When AlH(CH3)2* → AlH(CH3)* + CH3* on Al3Ti(110) with Al termination and a N(CH3)2 precoverage of 3.6 per nm² (in-plane cell area 1.4 nm²) is calculated with harmonic transition-state theory on r2SCAN+rVV10//rev-vdW-DF2 (remark: the same calculation in rev-vdW-DF2 missed its lab check on clean surfaces' barriers; the layer rearranges into a higher form than its reference, and a lower one may exist; an adsorbed state may be short-lived; it may split as it lands; the saddle has no imaginary mode on a rigid slab), the log10 of the forward rate coefficient in s⁻¹ at 200 °C is 12.4, the log10 of the forward rate coefficient in s⁻¹ at 300 °C is 12.3 and the log10 of the forward rate coefficient in s⁻¹ at 400 °C is 12.3.

When AlFI* → AlI* + F* on D0₂₃-ZrAl3(110), Al-terminated is calculated with harmonic transition-state theory on optB88-vdW//rev-vdW-DF2 (remark: the same calculation in rev-vdW-DF2 missed its lab check on barriers), the log10 of the forward rate coefficient in s⁻¹ at 200 °C is 7.7, the log10 of the forward rate coefficient in s⁻¹ at 300 °C is 8.7, the log10 of the forward rate coefficient in s⁻¹ at 400 °C is 9.3 and the common logarithm of the rate constant of the back reaction in s⁻¹ per site, at 300 °C and unit coverages is 10.8.